AlCl2I adsorbed on the Al/Ni termination of NiAl(110); r2SCAN+rVV10//rev-vdW-DF2 (remark: the same calculation in rev-vdW-DF2 missed its lab check on binding energies; a pose with a barely broken bond is lower; some starts fell apart, so it may be short-lived); harmonic free energy of adsorption at 10 Pa and 200 °C: -0.68 eV; harmonic free energy of adsorption at 10 Pa and 300 °C: -0.43 eV; harmonic free energy of adsorption at 10 Pa and 400 °C: -0.17 eV
InGaZnO4 in the amorphous state, O atom (bonded to 3 In and 1 Zn; 3.15 Å from the defect) at interstitial H (charge -1; as a hydroxyl; nearest metals Ga at 2.4 Å, In at 2.5 Å, In at 2.7 Å, In at 2.9 Å and In at 3.1 Å); DFT (r2SCAN) (remark: such values missed their lab check; a learned potential made the glass; metals trap two of the electrons, and in HSE06 such forms are almost never as stable as charge +1; includes a lasting rearrangement of the glass); nuclear quadrupole coupling constant C_Q of ¹⁷O: -1.59 MHz; ηQ: 0.55
GaF3(01-12) at its fivefold site, ligand transfer F* + SiHCl(CH3)2 → Cl* + SiHF(CH3)2, which hands Cl to a top Ga atom (originally bonded to 5 F), 2.01 nm² cell; r2SCAN+rVV10; change in zero-point energy from the adsorbed state to the transition state: -0.01 eV; ZPE(TS) − ZPE(separated reactants): 0.03 eV; zero-point vibrational energy correction to the adsorption energy before reaction: 0.04 eV
amorphous In-Ga-Zn-O (In:Ga:Zn = 2:1:1), In atom (bonded to 5 O at 2.07 to 2.30 Å), defect-free, quenched sample 3; DFT (r2SCAN) (remark: such values missed their lab check, which had only other elements; a learned potential made the glass); C_Q(¹¹⁵In): -199 MHz; ηQ: 0.16